Calculated properties

Pd6ScSb (P4/mmm), +2.4% (100) biaxial strain
functional: r²SCAN
lattice constant c: 4.124 Å
density: 10.17 g/cm³
mean distance to the nearest neighbour: 2.751 Å
shortest distance from Sb to its first shell of neighbours: 2.765 Å
longest distance from Sb to its first shell of neighbours: 2.891 Å
strain normal to the (100) plane: -1.787 %